Calculations on (111) cleavage through a layer of substitutional Cd on Ir sites in Ir (Fm-3m) (cadmium sheet concentration 3.91/nm², equivalent to 1 in every 4 primitive planar cells, neutral supercell, split at an interlayer distance of 2.22 Å) with PBEsol on rescaled r2SCAN geometries (remark: not checked against measurements) yield a change in unrelaxed cleavage energy per Cd atom with respect to the pristine crystal of -0.84 eV, a σ_max of the rigid traction–separation curve (estimated at the r²SCAN peak position) of 39.2 GPa and a relative change in peak traction compared with the pure crystal, estimated at the r2SCAN peak opening of -12.5 %.